Computed values

Calculations on ordered CdSe$_{0.5}$Te$_{0.5}$ (space group P3m1, no. 156) with PBE yield a lattice constant a of 4.536 Å, a unit-cell parameter c of 7.425 Å, a ρ of 5.414 g/cm3 and a mean nearest-neighbour distance of 2.736 Å.

Calculations on 4H-CSi with r2SCAN yield an electron band mass of 0.34 m_0. When it is measured, the electron mass is 0.36 m_e (4H, 300 K).

With PBE+D3(BJ), we obtain for ordered Mo$_{0.25}$W$_{0.75}$S$_2$ (space group Imm2, no. 44) (+1.6% biaxial strain in the (001) plane, other dimensions held) (remark: doubtful) an electron band mass of 0.61 m_0.

With PBEsol, we obtain for NiSi$_2$ (space group Fm$\bar{3}$m, no. 225) (+3.6% uniaxial strain along [001]) a density of electronic states g(E) within roughly 0.2 eV on either side of the Fermi level of 0.295 states/eV per atom, a mean Fermi speed of 6.638 10⁵ m/s, an E$_{strain}$ of 4.435 meV per atom and an axial stress under uniaxial loading (tensile positive) of 3.217 GPa.

Calculations on AgScSe$_2$ (space group R3m, no. 160) with mBJ yield an electron band mass of 0.76 m_0.

With HSEsol, we obtain for Si6Ge5C (space group Cm) (+5.4% shear strain between [001] and [010]) a computed minimum direct band gap of 0.912 eV.

Calculations on cubic LaMnO$_3$ with PBE yield a total magnetic moment per atom of 0.73 Bohr magnetons per atom.

With HSE06, we obtain for rock-salt AlN a computed electronic band gap of 5.83 eV. Measurements on AlN (phase not stated) find a band gap of 6.2 eV (298 K, second group's measurement, ±0.1 eV, optical absorption).

Calculations on MoTe$_4$Zr (space group P$\bar{6}$m2, no. 187) (+3% biaxial strain in the (0001) plane) with rev-vdW-DF2 yield an E$_{strain}$ of 15.87 meV per atom and an average of the two in-plane principal stresses (tension taken as positive) of 3.102 GPa.

Calculations on SrFe2ZrO6 (space group Imm2) (+1% biaxial strain in the (001) plane, other dimensions held) with PBEsol yield a mean nearest-neighbour distance of 1.993 Å, a shortest Fe–X distance (X in the first shell) of 1.873 Å and a longest Fe bond length in the first coordination shell of 2.103 Å.

With PBEsol, we obtain for F$_3$N$_3$Sc$_4$ (space group C2, no. 5) (+1% uniaxial strain along [100]) an electron band mass of 1.83 m_0.

With PBEsol, we obtain for zinc-blende HfC (space group F-43m) a bulk elastic modulus of 163 GPa. In experiments on HfC (Fm-3m), the bulk modulus is 241 GPa (298 K).